{"formula": "ScZr2NbZn8", "sg": "R3m, no. 160", "xc": "r²SCAN", "rigidity modulus [GPa]": 69.4, "Young's modulus E [GPa]": 173, "Poisson's ratio": 0.25, "density [g/cm³]": 7.25, "B [GPa]": 115, "A_U": 0.00}
{"formula": "Tb7CoI12", "sg": "R-3, no. 148", "xc": "r²SCAN+rVV10", "B/G": 1.50, "speed of sound (longitudinal) [km s⁻¹]": 2.59, "shear-wave speed c_s [km s⁻¹]": 1.54, "Debye velocity [km s⁻¹]": 1.70, "Θ_D [K]": 153, "glass limit of κ_lat [W/m-K]": 0.29}
{"formula": "PdRhIrO6", "sg": "P-31c, no. 163", "xc": "r²SCAN", "average QTAIM atomic volume of Pd [Å^3]": 12.5, "average QTAIM atomic volume of Rh [Å^3]": 10.6, "average QTAIM atomic volume of Ir [Å^3]": 11.0, "average QTAIM atomic volume of O [Å^3]": 10.3}
{"formula": "La2CuInS5", "sg": "Pnma, no. 62", "xc": "r²SCAN", "occupied In 5s band center relative to the valence band maximum [eV]": -6.42, "occupation n_5p per In atom": 1.5, "occupation n_3p per S atom": 4.7, "occupied S 3p band center relative to the valence band maximum [eV]": -2.85}